* 2H-WSe2 (P63/mmc), interstitial Al: r²SCAN+rVV10 shortest Al–Se separation, defect charge +2 2.55 Å, shortest Al–Se separation, defect charge +1 2.57 Å